Computed values

1. a free-standing (111) film of 5 cation layers cut from polar orthorhombic (Pca21) HfO2, polar axis c, with 1 × (O replaced by N on the positive face and O replaced by F on the negative face) per 45 Å² cell: r2SCAN on r2SCAN+rVV10 geometries (remark: not checked against measurements) surface energy (mean of both faces, relative to the crystal and free HF and NH3 and H2O at 0 K) 1.5 J/m2, energy relative to the bulk monoclinic (P21/c) phase and free HF and NH3 and H2O at 0 K 491.0 meV per cation, energy of the crystal that it was cut from relative to the bulk monoclinic (P21/c) phase 61.7 meV per cation, energy change from the bare film (per pair of charges put on the faces, taking up HF and NH3 and giving off H2O, negative if favorable) 0.167 eV, vacuum level at the polarization's positive face minus that at its negative face -0.38 eV
2. a free-standing (010) film of 7 cation layers cut from monoclinic (P21/c) Hf0.5Zr0.5O2, Hf and Zr in alternate planes, bare: r2SCAN on r2SCAN+rVV10 geometries (remark: not checked against measurements) surface energy (mean of both faces) 1.5 J/m2, energy relative to the bulk monoclinic (P21/c) phase 354.1 meV per cation, magnitude of the difference between its faces' vacuum levels 0.02 eV
3. a free-standing (-111) film of 6 cation layers cut from monoclinic (P21/c) ZrO2, with 2 H2O taken up on each face per 44 Å² cell: r2SCAN+rVV10 (remark: this method missed its lab check) surface energy (mean of both faces, relative to the crystal and free H2O at 0 K) 0.3 J/m2, energy change from the bare film (per H2O taken up, negative if favorable) -1.440 eV